Simulation summary

N2H4 adsorbed on Rh(111) precovered with 1.9 (EtCp) per nm², 1.57 nm² cell by r²SCAN+rVV10//rev-vdW-DF2 (remark: the same calculation in rev-vdW-DF2 missed its lab check on clean surfaces; the slab's lower magnetic state isn't used; the clean surface's cell may differ in width) → E_ads − E_ads(clean surface), positive if weaker 0.56 eV
single P adatom on bare CoSi2(111), ending in a Si-Co-Si trilayer by r²SCAN+rVV10 (remark: not checked against measurements) → energy of adsorption from the free atom (negative for stable adsorption) -4.175 eV
gaseous POI, name: iodooxophosphorus by binary-encounter-Bethe (BEB) theory on G0W0 levels//ωB97X-D3(BJ) (remark: this method missed its lab check) → peak electron-impact TICS 9.90 Å²
adsorbate-free rutile-type TiO2(110), ordered monolayer of the sulfonic acid C6H6O3S (R-SO3H → RSO3* + H*, R = phenyl, H* on a surface anion), 2-molecule cell, 3.49 molecules/nm² by rev-vdW-DF2 (remark: not checked against measurements; sensitive to the slab's thickness) → monolayer formation energy per molecule from the uncoated substrate and the vapor (negative values favorable) -2.15 eV, area-normalised energy of reaction between the uncoated substrate and the vapour (negative when exothermic) -7.5 eV/nm²
β-Si3N4(0001) (NH2: 6.0 nm⁻², NH: 6.0 nm⁻²), band of the twist of CH2 bonded to two C (mixed with the bend of NH bonded to two Si; the lower in wavenumber of 2 such; one mode per cell) at the reacting site after the step Ru(chd)(CO)3 → Ru(chd)(CO)2* + CO (chd = 1,3-cyclohexadiene), 1.5 nm² supercell by rev-vdW-DF2 (remark: not checked against measurements; the product may have lower forms) → infrared band strength per cell for out-of-plane polarisation 0.3 km/mol
amorphous In-Zn oxide (In:Zn = 2:1), O atom (bonded to 3 In and 1 Zn at 1.97 to 2.28 Å), defect-free, quenched sample 8 by r²SCAN with semicore states (remark: such values missed their lab check; a learned potential made the glass) → ¹⁷O quadrupole coupling constant (C_Q) -2.11 MHz
F-terminated m-HfO2(-111) (18.3 F nm⁻²), Xe atom (bonded to 2 F) of intact adsorbed XeF2, adsorption density 0.76 nm⁻² by r²SCAN+rVV10 (remark: the surface is metastable, as it has a lower form; a bond of the surface opens) → d_min(Xe–F) 1.93 Å, max. Xe-F bond distance 2.13 Å, z − z(top heavy atom of the adsorbate-free surface) 1.5 Å
clean Si(001) 2×1, reaction Si4H10(g) → Si2H5* + Si2H5* (dissociative adsorption; the two halves go to the two atoms of one dimer) at whichever two nearby dimer atoms give the lowest path (bare Si and bare Si), surface cell area 2.36 nm² by RPBE//r²SCAN+rVV10 (remark: not checked against measurements) → adsorption energy of the reactant before it reacts (negative values mean binding) 0.18 eV, energy of the product relative to the separated reactants -1.48 eV, reaction energy at the most stable site found, from separated reactants to product -1.52 eV
P63mc ZnO containing 1.2×10²¹ cm⁻³ of Mn_Zn substitutional defects (2.78% of Zn sites), periodically doped with neutral impurities, r2SCAN cell parameters from before doping, excluding SOC by TASK on r²SCAN geometries (remark: not checked against measurements; the valence band edge is ill-defined) → mean energy of the majority-spin Mn d level in the valence band relative to the VBM -0.18 eV, bottom of the majority-spin Mn d level in the valence band (above the valence band edge) -0.28 eV, top of the majority-spin Mn d level in the valence band above the valence band edge -0.09 eV, occupancy of the spin-majority Mn-derived d level in the VB 100 %, share on Mn of the majority-spin Mn d level in the valence band 42 %
ditantalum nitride (P-3m1), free-standing [0001] NW (diameter 0.46 nm), 6 atoms per unit cell, composition Ta4N2 by PBEsol on rescaled r²SCAN geometries (remark: not checked against measurements) → E − E_bulk per atom at 0 K 2.276 eV per atom, excess energy normalized by the nominal surface area at 0 K 3.14 J m-2
Ruddlesden-Popper Ba4Ti3O10, stress-free, space group Fmm2 by r²SCAN+rVV10 (remark: not checked against measurements) → effective coordination number of Ti 5.5, maximum displacement d_max of Ti from its ideal site 0.15 Å, maximum displacement d_max of O from its ideal site 0.11 Å
reaction Ru(CH2CHCHCH2)(PhEt)* → Ru(PhEt)* + CH2CHCHCH2* on Ru(0001) precovered with 1.3 PhEt per nm², 1.59 nm² cell, PhEt: ethylbenzene by optB88-vdW//rev-vdW-DF2 (remark: the same calculation in rev-vdW-DF2 missed its lab check on clean surfaces' barriers; the barrier may be far too high, as the path may not begin at the reactant's lowest pose; DFT didn't follow the whole path) → transition-state energy referenced to the vapor-phase reactant -2.14 eV, ΔETS relative to the clean surface (gas-phase reference for both) 0.52 eV
clean Mo(110), band of the symmetric Mo-O stretch of O bonded to C and two Mo (mixed with the Mo-C stretch of C bonded to Co, three Mo and O; one mode per cell) at the reacting site after the step CoCp(CO)2 → Co(C5H5)(CO)* + CO*, 1.1 nm² supercell by r²SCAN+rVV10 (remark: the product may have lower forms) → average bond length for the stretching mode 2.186 Å, longitudinal Cartesian force constant between the bonded atoms 6.3 eV/Å², contribution of the assigned motion to the band 56 %
wurtzite AlN (P63mc), Li on Al's site next to Mg on Al's site, charge -1, spin 1, about Cs symmetry, nucleus: Al with 4 N at 1.85 to 1.91 Å, 1.85 Å from the atom with the most spin, mean of 2 alike by DD-PBE0 on HSE06 geometries → ²⁷Al CQ 4.40 MHz, site spin magnetisation (Voronoi-cell integration) -0.001 electrons
amorphous Ga-Zn oxide (Ga:Zn = 1:1), Ga atom (bonded to 3 O and 1 H; to 4 O without the defect; 1.71 Å from the defect) at an O vacancy holding two H (charge +2; as one H on metal and a hydroxyl; the missing O was bonded to 2 Ga and 1 Zn; nearest metals Ga at 1.7 Å, Ga at 1.9 Å, Zn at 2.3 Å, Zn at 2.7 Å and Ga at 3.4 Å) by r2SCAN meta-GGA (remark: not checked against measurements; a learned potential made the glass; without the cell's charged background, about 0.2 eV higher per unit of positive charge; with the core hole its sign may differ) → initial-state Ga 1s binding energy relative to the average for gallium in the defect-free film 0.43 eV, defect-induced initial-state shift in the Ga 1s binding energy of the same atom 0.61 eV
amorphous ternary oxide containing gallium and zinc in a mole ratio of 2 to 1, Ga atom (bonded to 4 O at 1.80 to 1.89 Å) (the lower in coupling of 2 such), defect-free quenched configuration #3 by r²SCAN with semicore states (remark: such values missed their lab check; a learned potential made the glass) → gallium-71 quadrupolar coupling C_Q -17.9 MHz
α-cristobalite SiO2(101) surface with 4.9 single silanol groups/nm², reaction O-Sn(NMe2)3* + H2O2 → O-Sn(NMe2)2(OOH)* + HNMe2 (co-reactant's ligand exchange; following O-H* + Sn(NMe2)4 → O-Sn(NMe2)3* + HNMe2; the grafted Sn is bonded to one O of the surface), 1.63 nm² surface cell by transition-state theory on RPBE//r²SCAN+rVV10 (remark: r2SCAN+rVV10 missed its lab check on barriers) → common logarithm of the reaction rate in s⁻¹ per open site under 1 Torr of reactant gas at 300 °C -0.7, common logarithm of the reaction rate in s⁻¹ per open site under 1 Torr of reactant gas at 400 °C -0.7, log10 surface reaction rate constant (s⁻¹, from the adsorbed state, 100 °C) 7.0, log10 surface reaction rate constant (s⁻¹, from the adsorbed state, 200 °C) 7.9, log10 surface reaction rate constant (s⁻¹, from the adsorbed state, 300 °C) 8.4, log10 surface reaction rate constant (s⁻¹, from the adsorbed state, 400 °C) 8.8
C (Fd-3m), interstitial C, net spin 1 μB at charge +1 and 0 μB at charge 0 by HISS (remark: the spin is unsure; may be a broken-symmetry spin state; such values missed their lab check) → vertical optical emission energy, conduction band to defect, charge +1 before capture 4.59 eV, vertical photoionisation energy for electron release from charge state 0 4.90 eV, Eem for hole capture at q = 0 (vertical, if radiative) 1.12 eV, Franck-Condon photoionization energy for hole release from charge +1 1.43 eV
2H-molybdenum disulphide, P_{S}-C_{S} complex, 2H polytype, at the measured lattice, charge -1, atom: Mo with 1 C at 2.01 Å, 4 S at 2.38 to 2.39 Å and 1 P at 2.43 Å, 2.0 Å from the defect by r2SCAN meta-GGA → ground-state Bader charge of Mo 1.26 e, Mo Bader charge variation ΔQ with respect to the perfect lattice 0.00 e
Al(acac)I adsorbed on Al-terminated Ni2Al3(10-11), acac: acetylacetonate by RPBE//rev-vdW-DF2 (remark: the same calculation in rev-vdW-DF2 missed its lab check) → formation energy referenced to solid Al and gas-phase CH4, H2O, HI and H2 2.84 eV
van der Waals bilayer of WSSe in AbA BcB registry with the Se sides of its two Se-W-S layers facing each other, anion sites in capitals, lowest plane first, at a biaxial strain of +4% by HSE06 on r²SCAN+rVV10 geometries (remark: not checked against measurements) → ΔEVB at K (two highest valence bands) 54 meV, electrostatic potential offset Δφ of the upper layer relative to the lower (averaged over atomic positions) -45.5 mV
zinc-blende GaP (F-43m), Sn on P's site, charge 0, spin 1/2, about C1 symmetry, nucleus: Ga with 3 P at 2.35 to 2.36 Å and 1 Sn at 2.52 Å, 2.52 Å from the atom with the most spin by HSE06 hybrid DFT → site spin magnetisation (Voronoi-cell integration) 0.004 electrons, integrated s spin density inside the atomic PAW sphere -0.003 electrons, p-projected spin magnetization within the atom's PAW sphere -0.004 electrons, d-projected spin magnetization within the atom's PAW sphere 0.006 electrons
H diffusion along the coincidence interface of Ir(111) with TiN(001), lattices matched 16:11 by surface cells, in-plane rotation 4.3°, TiN lattice strained to fit by 3.6% and 0.3% by r2SCAN meta-GGA (remark: this method missed its lab check; an idealized interface) → energy of substitutional H relative to the lowest-energy H configuration there 0.79 eV, excess energy of H on an interstitial site over the most favorable H configuration there 0.00 eV
HBr-treated Al2O3(1-102) (alpha phase, bare before treatment, 4.1 molecules adsorbed per nm²), removal of one surface atom as AlBr3(g), surface unit cell of 1.22 nm² by HSE06//r²SCAN+rVV10 (remark: not checked against measurements; an upper bound) → ΔE_removal at the most favorable site found, with any ligands drawn from the surface 5.29 eV